DFT results

Task: estimate the r2SCAN+rVV10 result for B2 NiAl (Pm-3m).
Answer: density of states N(E) averaged over approximately EF ± 0.4 eV 0.437 states/eV per atom

Task: estimate the optB88-vdW result for a zirconium atom occupying a lutetium lattice site in LuCuIn (P31m, #157) (substituted fraction x = 1/9).
Answer: density of states N(E) averaged over approximately EF ± 0.4 eV 0.432 states/eV per atom

Task: estimate the r2SCAN+SOC result for ZrTiAs2Te2 (Imm2).
Answer: density of states N(E) averaged over approximately EF ± 0.4 eV 0.214 states/eV per atom

Task: estimate the HISS result for Te substituting for P in Ta4CoP (I422) (1 in 4).
Answer: density of states N(E) averaged over approximately EF ± 0.4 eV 0.301 states/eV per atom

Q: What does DFT (r2SCAN) give for a neutral nickel vacancy in SrCoNiP2 (I-4m2, #119) (supercell size: 25 atoms)?
A: The density of states N(E) averaged over approximately EF ± 0.4 eV is 0.545 states/eV per atom, the spin polarization ratio near the Fermi energy is -1.17 %, the total spin moment per cell is 6.369 μB and the maximum atom-resolved spin moment is 1.154 μB.

Task: estimate the DFT (r2SCAN) result for In4Se3S2 (C2/m, #12).
Answer: density of states N(E) averaged over approximately EF ± 0.4 eV 0.232 states/eV per atom

Task: estimate the DFT (r2SCAN) result for Fe7Pt3Ni2 (P2/m).
Answer: density of states N(E) averaged over approximately EF ± 0.4 eV 0.633 states/eV per atom, spin polarization ratio near the Fermi energy -58.50 % and maximum atom-resolved spin moment 3.154 μB

Q: What does DFT-PBEsol give for a neutral In vacancy in AuIn (P21/m) (24-atom cell) (remark: doubtful: it relaxed to a cell whose proportions differ from the given one's by over 8%)?
A: The density of states N(E) averaged over approximately EF ± 0.4 eV is 0.327 states/eV per atom.

Task: estimate the LDA+SOC result for FeCuPd8Pt (Cm, #8).
Answer: density of states N(E) averaged over approximately EF ± 0.4 eV 1.177 states/eV per atom, maximum atom-resolved spin moment 3.184 μB and maximum on-site orbital magnetic moment (absolute value) 0.060 μB

Task: estimate the hybrid DFT (HSE06) result for a neutral rhodium vacancy in La3Rh2 (R-3, #148) (supercell size: 30 atoms).
Answer: density of states N(E) averaged over approximately EF ± 0.4 eV 0.680 states/eV per atom

Task: estimate the r2SCAN+D3(BJ) result for an indium atom occupying a magnesium lattice site in MgV2O4 (I41/amd, #141) (substituted fraction x = 1/4) (remark: not the ground state).
Answer: density of states N(E) averaged over approximately EF ± 0.4 eV 0.356 states/eV per atom, spin polarization ratio near the Fermi energy 99.77 %, total spin moment per cell 17 μB and maximum atom-resolved spin moment 1.782 μB

Q: What does DFT-PBEsol give for Cl substituting for Br in Cs2MoBr6 (Fm-3m) (1 in 24)?
A: The density of states N(E) averaged over approximately EF ± 0.4 eV is 0.417 states/eV per atom, the spin polarization ratio near the Fermi energy is 99.41 %, the total spin moment per cell is 8 μB and the maximum atom-resolved spin moment is 1.531 μB.

Q: What does hybrid DFT (HSE06) give for a neutral iridium vacancy (next to 8 Hf, 4 Ir and 2 Rh) in Hf6Ir5Rh (P-1, #2) (supercell size: 24 atoms)?
A: The density of states N(E) averaged over approximately EF ± 0.4 eV is 0.393 states/eV per atom.

Task: estimate the DFT (r2SCAN) result for a neutral aluminum vacancy (site 6 of 9) in Ni2Ag2Cu2Al9 (P3m1, #156) (supercell size: 45 atoms).
Answer: density of states N(E) averaged over approximately EF ± 0.4 eV 0.202 states/eV per atom

Q: What does DFT-PBEsol give for a cadmium atom occupying a gallium lattice site in BaMnGa2Ge (P2/m, #10) (substituted fraction x = 1/12)?
A: The density of states N(E) averaged over approximately EF ± 0.4 eV is 0.390 states/eV per atom.

Q: What does DFT (r2SCAN) give for a vanadium atom occupying a molybdenum lattice site in HfMoN2 (P-6m2, #187) (25% V substitution)?
A: The density of states N(E) averaged over approximately EF ± 0.4 eV is 0.415 states/eV per atom.

Q: What does r2SCAN+SOC give for an antimony atom occupying a platinum lattice site in Pt2B (P63/mmc, #194) (substituted fraction x = 1/16)?
A: The density of states N(E) averaged over approximately EF ± 0.4 eV is 0.360 states/eV per atom.

Task: estimate the HSEsol result for a gold atom occupying a magnesium lattice site (4-fold site) in Mg6YAg4 (P-6m2, #187) (substituted fraction x = 1/18).
Answer: density of states N(E) averaged over approximately EF ± 0.4 eV 0.353 states/eV per atom

Task: estimate the DFT-PBEsol result for a nitrogen atom occupying a sulfur lattice site in Nb3S (C2, #5) (substituted fraction x = 1/8).
Answer: density of states N(E) averaged over approximately EF ± 0.4 eV 0.633 states/eV per atom

Q: What does DFT (r2SCAN) give for a neutral oxygen interstitial defect in LaFe3Ge2 (P63/mmc, #194) (supercell size: 36 atoms) (remark: doubtful: the cell's symmetry or starting geometry may have kept it from a lower structure)?
A: The density of states N(E) averaged over approximately EF ± 0.4 eV is 0.590 states/eV per atom.

Q: What does HISS give for a neutral carbon vacancy in Ti5Al2CN2 (R-3m, #166) (supercell size: 40 atoms)?
A: The density of states N(E) averaged over approximately EF ± 0.4 eV is 0.364 states/eV per atom.

Task: estimate the DFT (r2SCAN) result for neutral antisite niobium on the titanium sublattice in Ti2NbSi2 (P4/mbm, #127) (supercell size: 30 atoms).
Answer: density of states N(E) averaged over approximately EF ± 0.4 eV 0.440 states/eV per atom

Q: What does DFT (r2SCAN) give for SrScP (P4/nmm, #129)?
A: The density of states N(E) averaged over approximately EF ± 0.4 eV is 0.768 states/eV per atom.

Task: estimate the DFT-PBEsol result for TaNbCN (P63mc).
Answer: density of states N(E) averaged over approximately EF ± 0.4 eV 0.316 states/eV per atom